DFT results

DFT (r2SCAN) run on Fe5Si2B (I4/mcm), neutral Si vacancy, Si-rich (remark: ends as Fe on Si's site beside a vacancy of Fe) finished: E_f = 1.59 eV
DFT (r2SCAN) run on Ni21Sn2P4.333B1.667 (Fm-3m), random solid solution finished: volume = 11.1 Å^3/atom
r2SCAN+rVV10 run on BaCl6Pt (C2/c), self-localized hole finished: EST = 0.34 eV, Et − Ev = 1.15 eV, strain energy of the distorted lattice = 0.81 eV
DFT (r2SCAN) run on B2Cu2O6Sr(001) (I4/mcm), terminated by a half layer of Sr over Cu2B2O6 finished: local magnetic moment of the topmost Cu atoms = 0.65 μB
DFT (r2SCAN) run on fcc Cu, isolated Ag solute atom (remark: it replaces Cu) finished: solution energy E_sol (elemental solute reference) = 0.56 eV, solution energy at the solubility limit = 0.56 eV, ΔV = 6.3 Å³ per solute atom, strongest impurity–vacancy binding energy (vacancy on a neighbouring site) = 0.16 eV
r2SCAN with HSE06 band edges run on AgBaFSe (P4/nmm), N_{Se} center finished: FWHM at 300 K of the luminescence from hole capture by a centre of charge -1 = 0.45 eV
r2SCAN with HSE06 band edges run on Zn4Se3S (P-43m), Se on Zn's site (remark: further charges may be stable) finished: ZPL energy for hole capture by the -2 charge state = 1.89 eV, E_rel (h⁺ capture at q = -2) = 0.60 eV, average vibrational quantum for hole capture by a center of charge -2 = 16 meV, lower bound on the electron–phonon coupling strength (Huang–Rhys S) for hole capture at defect charge -2 = 38.5, classical hole capture barrier (q = -2) = 0.69 eV, luminescence band maximum for radiative capture of a hole by the defect with charge -2 = 1.29 eV
r2SCAN with HSE06 band edges run on BiO3Sc (R3c), Pb_{Bi} center finished: zero-phonon transition energy for electron capture by the q = 0 defect = 3.27 eV, relaxation energy E_rel (electron capture, initial charge 0) = 0.87 eV, average phonon energy ⟨ħω⟩ for electron trapping at a defect of charge 0 = 52 meV, lower limit of the Huang-Rhys parameter for electron capture at q = 0 = 16.7, classical energy barrier to non-radiative electron capture by the defect in charge state 0 = 1.64 eV, emission peak energy for radiative electron capture in charge state 0 = 2.40 eV
DFT (r2SCAN) run on Sc9Al3N2 (P-3m1), (10-10) surface, ending in half a plane of ScAl over 2 Sc finished: electron work function = 3.51 eV
r2SCAN with HSE06 band edges run on SrS2 (I4/mcm), F on S's site, in the growth that favours it most (remark: further charges may be stable) finished: defect formation energy ΔHD,q (q = 0, EF = EV) = 1.90 eV, defect formation energy ΔHD,q (q = -1, EF = EV) = 2.21 eV
r2SCAN with HSE06 band edges run on InO3Sc (R-3), Mg_{Sc} center finished: free-to-bound emission linewidth at 300 K (electron capture in charge state 0) = 0.63 eV
r2SCAN+rVV10 run on Ag2Br6Ru (R-3) finished: monolayer thickness t (top to bottom atomic plane) = 2.90 Å, lattice strain on going from bulk to free-standing monolayer = 0.0 %, basal spacing of the crystal = 5.78 Å, minimum interatomic separation between neighbouring layers = 3.68 Å